Computed values

| formula | space group | case | functional | remark | result |
|---|---|---|---|---|---|
| Ga₇As₄Sb₃ | Cm, no. 8 | neutral vacant Sb site (Va_Sb) (site 3 of 3), 28-atom cell, from the pure elements | LDA | doubtful: it includes the strain energy of another functional's geometry | energy of formation 3.0 eV |
| Mg₁₄YSn | P6̄m2, no. 187 | neutral H at an interstitial site (Hᵢ), 32-atom cell, from the pure elements | optB88-vdW | doubtful: it includes the strain energy of another functional's geometry | energy of formation -0.4 eV |
| MnFe5Ni4 | P4mm | - | HSE06 | doubtful: it includes the strain energy of another functional's geometry | ΔH_f 0.0 eV per atom |
| NbCoAl₅ | P4/mmm, no. 123 | neutral vacant Al site (Va_Al) (11-fold site), 28-atom cell | r2SCAN | - | electronic DOS in a window of about ±0.4 eV centered on the Fermi energy 0.407 states/eV per atom |
| AsOF | Cc, no. 9 | substitutional Si on the As site (Si_As), 1 in 12 | PBEsol | doubtful: differences from other cells or methods may come from unequal k-meshes, smearings or other settings | largest local spin magnetic moment μ_spin 0.835 μB |
| δ-Ni₂Al₃ | P3̄m1, no. 164 | - | optB88-vdW | - | electronic DOS in a window of about ±0.4 eV centered on the Fermi energy 0.276 states/eV per atom |
| ditantalum nitride | P3̄1m, no. 162 | - | WC | - | electronic DOS in a window of about ±0.4 eV centered on the Fermi energy 0.374 states/eV per atom |
| TiIrRhIn | I-4m2 | Mo substituting for Ti, 1 in 8 | r2SCAN+rVV10 | - | electronic DOS in a window of about ±0.4 eV centered on the Fermi energy 0.377 states/eV per atom; spin polarization P close to the Fermi level 13.76 %; largest local spin magnetic moment μ_spin 0.865 μB |